Computed values

According to r2SCAN, MnAu2In in Pmmm has a net magnetic moment of 0.00 μB/atom.